Calculated properties

According to PBE0-D3(BJ)//ωB97X-D3(BJ), gaseous Co(SiH3)(CO)2 (name: dicarbonyl(silyl)cobalt) (remark: not checked against measurements; a ground state's spin is unsure) has an ionization energy without geometry relaxation of 8.24 eV, an adiabatic ionization energy (rearranged cation) of 7.17 eV, a vertical electron affinity (VEA) of 1.25 eV and an adiabatic electron affinity (AEA) of 1.90 eV.
At the r2SCAN+rVV10 level, a T-phase (P42/nmc) Hf0.5Zr0.5O2 (100) film with 8 layers of metal ions and vacuum on both sides (hkl for a 3.6 × 3.6 × 5.2 Å cell, Hf/Zr planes alternating, 3 × (O → 2 F) per face per 37 Å²) (remark: not checked against measurements; it may have no barrier to the lower form; rough, as the bare film leaves this phase; only metastable) shows a reaction energy ΔE_r of the pristine film with HF, releasing H2O, per O replaced by 2 F (negative if favourable) of -1.837 eV.
At the LAK level, intermetallic Zr6CuBi2 (P-62m) (geometry optimized at the r²SCAN level) shows a ρ₀λ product along a (constant mean free path approximation) of 54.6 ×10⁻¹⁶ Ω m², a (ρ₀λ)_c, constant mean free path of 8.70 ×10⁻¹⁶ Ω m² and a product of bulk resistivity and electron mean free path ρ_0λ (constant λ, conductivity averaged over directions) of 19.8 ×10⁻¹⁶ Ω m².
At the DFT-PBEsol level, Co guest atoms at the symmetric (11-21)[1-100] tilt boundary of hcp Ru (with 1.19 solute atoms per square nanometre) (remark: the same calculation in r2SCAN missed its lab check) shows a strongest-binding-site segregation energy, relative to the most stable site in bulk Ru (negative if bound) of -0.24 eV.